Formula & Case & Theory & Remark & Static sublimation energy without vibrational contributions [kJ/mol] & Sublimation enthalpy at 298 K, estimated as the static lattice energy magnitude minus 2RT [kJ/mol] & Rigid-molecule static sublimation energy (in-crystal molecular geometry) [kJ/mol] & Conformational energy change from the in-crystal to the relaxed gas-phase geometry [kJ/mol] \\
\hline
solid Y(C12H24N3)3 (C12H24N3 has SMILES CC(C)N=C([N-]C(C)C)N1CCCCC1) & molecular crystal, space group P-1, 2 formula units per primitive cell, hypothetical packing copied from the Ce analogue & rev-vdW-DF2 & this method missed its lab check on differences between like compounds; this functional's sublimation energies depend on the pseudopotentials & 183.6 & 178.7 & 193.2 & -9.6 \\